Simulation summary

CsSn (I41/acd); r²SCAN; bulk modulus B: 12 GPa
FeCrVNb (F-43m, no. 216); r²SCAN; Curie temperature: 1290 K; MFA critical temperature T_c: 1860 K; Θ_CW: -1960 K; width of the magnon spectrum: 816 meV